Simulation summary

Calculations on MgMnAl2 (space group P4/nmm) with r2SCAN yield a largest atomic magnetic moment of 3.11 μ_B, a μ_0M_s of 0.55 T, an abs((N_↑ − N_↓)/(N_↑ + N_↓)) at E_F of 15 % and an energy advantage of parallel spin alignment over the best alternative arrangement of 5 meV per magnetic atom.